Simulation summary

We ran rev-vdW-DF2//r2SCAN+rVV10 on trisilylamine adsorbed on GaN(0001), with NH2 on three in four of the top Ga atoms and NH3 on the rest (coverage 0.95 per nm², intact) (remark: not checked against measurements; the slab has an unscreened polarization field) and found that its adsorption energy (negative if bound) is -0.44 eV.

We ran rev-vdW-DF2 on CH3CN adsorbed on Si-terminated CoSi2(111) precovered with 16.1 Si per nm² (1.12 nm² cell) (remark: this method missed its lab check on clean surfaces) and found that its adsorption energy E$_{ads}$ (negative = bound) is -0.91 eV and its ΔE$_{ads}$ relative to the clean surface (positive = weaker adsorption) is 0.34 eV.

When SiH(NMe2)3 adsorbed on bare bixbyite In2O3(111) (non-dissociative adsorption, θ = 0.56 nm⁻²) is calculated with ωB97M-V//r2SCAN+rVV10 (remark: not checked against measurements; at best metastable, as a reacted form is lower in r2SCAN+rVV10), the adsorption energy (negative if bound) is -1.85 eV.

When SiH3CH3 adsorbed on Co/Si-terminated CoSi(100) precovered with 3.2 Me-amd per nm² (1.56 nm² cell, Me-amd: N,N'-dimethylacetamidinate) is calculated with rev-vdW-DF2 (remark: this method missed its lab check on clean surfaces; it may split as it lands; the layer has a lower arrangement that the search missed), the adsorption energy E$_{ads}$ (negative = bound) is -0.55 eV.

When Pt(MeCp)Me3 adsorbed on bare monoclinic HfO2(001) (non-dissociative adsorption, θ = 0.95 nm⁻²) is calculated with RPBE-D3//r2SCAN+rVV10 (remark: not checked against measurements; partly dissociated, with a bond stretched by over 18%; the surface is metastable, as it has a lower form; a bond of the surface opens), the adsorption energy (negative if bound) is -1.83 eV.

We ran RPBE//rev-vdW-DF2 on SiH4 adsorbed on Mo(321) precovered with 3.6 N(CH3)2 per nm² (1.11 nm² cell) (remark: the same calculation in rev-vdW-DF2 missed its lab check on clean surfaces; an adsorbed state may be short-lived; only a state on top of the layer, and a chemisorbed one may have been missed; it may split as it lands) and found that its adsorption energy E$_{ads}$ (negative = bound) is 0.17 eV.

When CH$_3$OH* on CO-precovered Ru(10$\bar{1}$5), 8.9 CO nm⁻² (1.35 nm² of surface per periodic cell) is calculated with RPBE//rev-vdW-DF2 (remark: the same calculation in rev-vdW-DF2 missed its lab check on clean surfaces; the search may have missed a lower arrangement of the layer), the adsorption energy E$_{ads}$ (negative = bound) is 0.27 eV and the ΔE$_{ads}$ relative to the clean surface (positive = weaker adsorption) is 0.68 eV.

We ran ωB97M-V//r2SCAN+rVV10 on BCl3 adsorbed on Ge(111), with one H on each top Ge atom (coverage 0.80 per nm², intact) (remark: not checked against measurements) and found that its adsorption energy (negative if bound) is -0.31 eV.